First-principles data

| Formula | System | Functional | Remark | Binding energy Eb of the carbon 1s level with respect to the vacuum level of the surface without adsorbates (calibrated to one measured line) [eV] |
|---|---|---|---|---|
| (101) face of alpha-cristobalite SiO2 carrying 4.9 hydroxyls per square nanometre as single silanols | C atom (bonded to 3 H and Ga; one of 2 alike) of intact adsorbed GaMe2Cl, surface coverage 0.61 nm⁻² | PBEsol ΔSCF on r2SCAN+rVV10 geometries | its lab check passed, but had no case like this | 289.40 |